* Al<sub>2</sub>MgSiN<sub>4</sub> [No. 31], (110) surface: DFT-r2SCAN surface energy 2.14 J/m2
* Tl<sub>4</sub>SeI<sub>2</sub> [No. 55], (010) surface: r2SCAN+rVV10 surface energy 0.24 J/m2
* orthorhombic TiNiSi [Pnma], (112) surface, no spin: DFT-r2SCAN surface energy 2.37 J/m2
* AlZrAu<sub>2</sub> [No. 225], (111) surface: DFT-r2SCAN surface energy 1.25 J/m2
* WBa<sub>3</sub>N<sub>4</sub> [No. 61], (100) surface: DFT-r2SCAN surface energy 0.59 J/m2
* Sr<sub>3</sub>SbBO<sub>3</sub> [No. 194], (10-12) surface: DFT-r2SCAN surface energy 0.87 J/m2
* germanium ditelluride [No. 72], (310) surface: r2SCAN+rVV10 surface energy 0.18 J/m2
* HfLi<sub>2</sub>Se<sub>3</sub> [No. 12], (001) surface: r2SCAN+rVV10 surface energy 0.50 J/m2
* antimony monoiodide [No. 12], (20-3) surface: r2SCAN+rVV10 surface energy 0.18 J/m2
* PtIn2 [Fm-3m], (331) surface: DFT-r2SCAN surface energy 0.97 J/m2
* AlGaCo<sub>2</sub> [No. 123], (103) surface: DFT-r2SCAN surface energy 2.22 J/m2
* CoTi<sub>10</sub>As<sub>5</sub> [No. 97], (100) surface: DFT-r2SCAN surface energy 1.73 J/m2
* Ni<sub>7</sub>Mg<sub>2</sub> [No. 12], (100) surface: DFT-PBEsol surface energy 2.12 J/m2
* NdZnAsO [P4/nmm], (101) surface: DFT-r2SCAN surface energy 0.92 J/m2
* Y3Ru [Pnma], (021) surface: DFT-r2SCAN (remark: perhaps lowered by a distortion) surface energy 1.12 J/m2
* Al<sub>2</sub>SiSe [No. 122], (110) surface: r2SCAN+rVV10 surface energy 0.90 J/m2
* Ni<sub>4</sub>Ti<sub>4</sub>Si<sub>7</sub> [No. 139], (501) surface, without spin polarization: DFT-r2SCAN surface energy 2.02 J/m2
* ZnBeTe2 [P-4m2], (100) surface: r2SCAN+rVV10 surface energy 0.50 J/m2
* spinel V<sub>2</sub>MgO<sub>4</sub>, (100) surface: DFT-r2SCAN surface energy 1.48 J/m2
* P4Se5 [Pna21], (102) surface: r2SCAN+D4 (remark: perhaps lowered by a distortion) surface energy 0.12 J/m2
* KAlH4 [Pnma], (110) surface: DFT-r2SCAN surface energy 0.17 J/m2
* Ti<sub>3</sub>HgN<sub>2</sub> [No. 194], (10-12) surface: DFT-r2SCAN surface energy 1.82 J/m2
* BiPd2Te3 [P-3m1], (0001) surface: r2SCAN+rVV10 surface energy 0.47 J/m2
* strontium lutetium oxide [No. 62], (101) surface: DFT-r2SCAN surface energy 1.43 J/m2